intermediate in the gas-phase ligand-exchange reaction NbI5 + AlH(CH3)2 → NbHI4 + Al(CH3)2I, singlet, with both the old and the new bonds by ωB97X-D3(BJ) → Nb-I distance (bond that the reaction breaks) 2.89 Å, Nb-I Mayer bond order (bond that the reaction breaks) 0.72, Al-H distance (bond that the reaction breaks) 1.73 Å, Al-H Mayer bond order (bond that the reaction breaks) 0.32, Nb-H distance (bond that the reaction forms) 1.83 Å, Nb-H Mayer bond order (bond that the reaction forms) 0.55
gaseous NbI⁻, sextet, anion of: niobium monoiodide by ωB97X-D3(BJ) (remark: a ground state's spin is unsure) → Nb-I distance 2.774 Å
transition state of the gas-phase ligand exchange NbI5 + SiH3N(CH3)2 → Nb(N(CH3)2)I4 + SiH3I, singlet path by ωB97X-D3(BJ) → Nb-I distance (breaking bond) 2.85 Å, Nb-I Mayer bond order (breaking bond) 0.73, Si-N distance (breaking bond) 2.13 Å, Si-N Mayer bond order (breaking bond) 0.47, Nb-N distance (forming bond) 2.18 Å, Nb-N Mayer bond order (forming bond) 0.61
the gas-phase abstraction NbI5 + SiH3 → NbI4 + SiH3I by ωB97X-D3(BJ) → Nb-I distance (reacting bond in the first reactant) 2.60 Å, Nb-I Mayer bond order (reacting bond in the first reactant) 1.27, Hirshfeld charge on the Nb in the first reactant 0.46 e
the reactant complex of the gas-phase ligand exchange NbI5 + AlH(CH3)2 → NbHI4 + Al(CH3)2I, singlet by ωB97X-D3(BJ) → Nb-I distance (bond that the reaction breaks) 2.73 Å, Nb-I Mayer bond order (bond that the reaction breaks) 0.99, Al-H distance (bond that the reaction breaks) 1.60 Å, Al-H Mayer bond order (bond that the reaction breaks) 0.91, Nb-H distance (bond that the reaction forms) 3.73 Å, Nb-H Mayer bond order (bond that the reaction forms) 0.02